Calculated properties

Calculations on Y2FeZnC [P4/mmm] with r²SCAN yield an interband ε2 (0.5 eV) of 43, an interband ε2 (0.75 eV) of 28, an interband ε2 (1 eV) of 23, an interband ε2 (1.25 eV) of 14, an interband ε2 (1.5 eV) of 12 and an interband ε2 (2 eV) of 19.
With r²SCAN, we obtain for the titanium iridium zinc germanide TiIr$_4$Zn$_2$Ge [P4/mmm, #123] an interband ε2 (3 eV) of 20 and an interband ε2 (5 eV) of 10.
Calculations on tantalum triselenide (TaSe$_3$) [Pmmn, #59] with r²SCAN+rVV10 yield an interband ε2 (3 eV) of 9.8 and an interband ε2 (5 eV) of 12.
With r²SCAN, we obtain for Ni$_2$PtSn intermetallic [Fm$\bar{3}$m, #225] an interband ε2 (3 eV) of 10 and an interband ε2 (5 eV) of 8.9.
With r²SCAN, we obtain for Y$_8$C$_3$NSe$_3$ [R$\bar{3}$m, #166] an interband ε2 (3 eV) of 4.6 and an interband ε2 (5 eV) of 7.3.
Calculations on TiVGa [P4/nmm] with r²SCAN yield an interband ε2 (3 eV) of 17 and an interband ε2 (5 eV) of 8.6.
With r²SCAN, we obtain for Ta$_3$W intermetallic [R$\bar{3}$m, #166] an interband ε2 (0.5 eV) of 38, an interband ε2 (0.75 eV) of 13, an interband ε2 (1 eV) of 7.5, an interband ε2 (1.25 eV) of 6.8, an interband ε2 (1.5 eV) of 8.0 and an interband ε2 (2 eV) of 14.
With r²SCAN, we obtain for ZrAu$_2$Zn intermetallic [Pmmn, #59] an interband ε2 (0.5 eV) of 33, an interband ε2 (0.75 eV) of 33, an interband ε2 (1 eV) of 30, an interband ε2 (1.25 eV) of 25, an interband ε2 (1.5 eV) of 24 and an interband ε2 (2 eV) of 15.
Calculations on Li$_2$Sr$_3$ intermetallic [P4$_2$/mnm, #136] with r²SCAN yield an interband ε2 (3 eV) of 1.2 and an interband ε2 (5 eV) of 1.0.
Calculations on Fe$_4$Rh intermetallic [I4/m, #87] with r²SCAN yield an interband ε2 (3 eV) of 17 and an interband ε2 (5 eV) of 6.6.
With r²SCAN, we obtain for Au$_2$Pb intermetallic [Fd$\bar{3}$m, #227] an interband ε2 (3 eV) of 13 and an interband ε2 (5 eV) of 7.0.
With r²SCAN, we obtain for Zn3Ga3Al [R-3] an interband ε2 (0.5 eV) of 259, an interband ε2 (0.75 eV) of 103, an interband ε2 (1 eV) of 52, an interband ε2 (1.25 eV) of 38, an interband ε2 (1.5 eV) of 36 and an interband ε2 (2 eV) of 23.